Simulation summary

InAl4GaTe3Se3 (Cm) was studied in HSE06+D3(BJ) (remark: doubtful: it includes the strain energy of another functional's geometry), where its energy of mixing from InGa5Te3Se3 and InAl5Te3Se3 in the Cm structure equals -2.021 meV/atom.
Within optB88-vdW, InAl2Ga3Te3Se3 (Cm) (remark: doubtful: it includes the strain energy of another functional's geometry) is found to have an energy of mixing from InGa5Te3Se3 and InAl5Te3Se3 in the Cm structure of -19.98 meV/atom.